Simulation summary

When the (001) surface plane of Ni4Al (I4/m) (3.5 Å film) is calculated with EAM (force field), the surface energy is 2.16 J/m2. We ran HSE06 on a tantalum-for-indium substitution (6-fold site) in Pt2In3 (P-3m1) (1 in 18) and found that its density of states within about 0.4 eV of the Fermi level is 0.245 states/eV per atom. When B substituting for O in La3BiO (R-3m) (1 in 7) is calculated with SevenNet-l3i5 (machine-learned potential), the substitution energy is 4.52 eV. When the (100) surface plane of GaAs (P42/mnm) (17.3 Å film) is calculated with HSE06, the ionization energy is 5.46 eV. When GaAs (F-43m) is measured, the ionisation energy is 5.4 eV (single crystal, (100) face, 298 K, photoemission yield spectroscopy).